First-principles data

We ran hybrid DFT (HSE06) on BaSr2Mg6N6 (P-31m, No. 162) (remark: doubtful: it includes the strain energy of another functional's geometry) and found that its energy of mixing from SrMg2N2 and BaMg2N2 in the P-3m1 structure is 10.33 meV/atom.